NiGa₂S₄ (nickel gallium sulfide), In-for-Ga substitution in a sheet, 1 of 8 replaced by DFT (PBE) (remark: not the ground state) → substitution energy 0.5 eV
SnSi2N4 (P21/m), (010) surface, 6.1 Å film by PBEsol+D3(BJ) → valence band maximum below the vacuum level 5.8 eV
C15 TaCo₂ by DFT (PBE) → density of states within about 0.4 eV of the Fermi energy 1.451 states/eV per atom, spin polarization ratio near the Fermi energy -12.29 %, largest local magnetic moment (spin contribution) 0.337 μ_B
TiNbGe₄ (titanium niobium germanide) (F222), (110) slab, film thickness 6.5 Å by DFT (PBEsol) → electron work function 4.4 eV